Computed values

| crystal | symmetry | system | functional | work function [eV] | experiment |
|---|---|---|---|---|---|
| YbNi2Ge2 | I4/mmm, No. 139 | (103) facet, outermost layer Ni, subsurface Ge | r2SCAN | 4.19 | - |
| orthorhombic VIr | - | (010) facet, outermost layer Ir, subsurface Ir | r2SCAN | 4.66 | - |
| ordered Sn0.5Ge0.5 | P6_3mc, No. 186 | (10-11) facet, outermost layer a half-occupied layer of Sn, subsurface Sn and Ge | r2SCAN | 4.02 | - |
| Y3PTe2 | C2/m, No. 12 | (10-1) facet, outermost layer Y, subsurface YPTe2 | r2SCAN+rVV10 | 3.01 | - |
| FeCo3Ga4 | P4/mmm | (100) surface, ending in 4 Ga over FeCo3 | r2SCAN | 3.85 | - |
| Sc2Rh5AlB2 | P4/mbm, No. 127 | (100) facet, outermost layer B, subsurface Rh | r2SCAN | 4.97 | - |
| Mg4Ag2In5 | P2/m, No. 10 | (100) facet, outermost layer Mg, subsurface Mg and In | r2SCAN | 3.65 | - |
| purple plague (AuAl2) | - | (110) facet, outermost layer AuAl2, subsurface AuAl2 | r2SCAN | 4.63 | - |
| Ba2PdPtIn4 | Amm2, No. 38 | (001) facet, outermost layer a half-occupied layer of Ba, subsurface Ba, 2 In and Pt | r2SCAN | 1.90 | - |
| ScMnFe | Imma, No. 74 | (001) facet, outermost layer a half-occupied layer of Mn, subsurface Sc | r2SCAN | 3.14 | - |
| Ga2Hf5N3 | R-3m, No. 166 | (0001) facet, outermost layer Ga, subsurface Hf and N | r2SCAN | 4.17 | - |
| beta-MoSi2 | P6_222, No. 180 | (0001) facet, outermost layer MoSi2, subsurface MoSi2 | r2SCAN | 4.12 | MoSi2 (I4/mmm): work function = 4.73 eV |
| MnCoAl2 | P4/mmm, No. 123 | (110) facet, outermost layer a half-occupied layer of Al, subsurface MnCo | r2SCAN | 4.13 | - |
| Sc2MgZr | P4/mmm, No. 123 | (101) facet, outermost layer Zr, subsurface Sc | r2SCAN | 3.48 | - |
| C14 MgCo2 | - | (10-11) facet, outermost layer MgCo, subsurface Mg | r2SCAN | 3.63 | - |
| Sc11Si10 | I4/mmm | (001) surface, ending in Sc4Si8 over 4 Sc | r2SCAN | 4.24 | - |
| La3Cu | Cmcm, No. 63 | (021) facet, outermost layer La, subsurface LaCu | r2SCAN | 3.02 | - |
| Nb3Ir | Pm-3n, No. 223 | (100) facet, outermost layer a half-occupied layer of Nb, subsurface Nb2Ir | r2SCAN | 4.12 | - |
| kappa-Co3AlC | Pm-3m, No. 221 | (110) facet, outermost layer CoAlC, subsurface 2 Co | r2SCAN | 4.63 | - |
| MnFe3Al2 | Cmmm | (001) surface, ending in 3 Fe over MnAl2 | r2SCAN | 4.58 | - |
| Sr2As | I4/mmm, No. 139 | (110) facet, outermost layer a half-occupied layer of Sr, subsurface SrAs | r2SCAN+rVV10 | 2.15 | - |
| CaYCu4Si4 | P4/mmm | (001) surface, ending in Si over 2 Cu, Si and Y | r2SCAN | 4.80 | - |
| B2 ZrCo | Pm-3m | (100) surface, ending in Co over Zr | r2SCAN | 4.28 | - |
| Zr5In2C3 | R-3m, No. 166 | (0001) facet, outermost layer Zr, subsurface C | r2SCAN | 4.52 | - |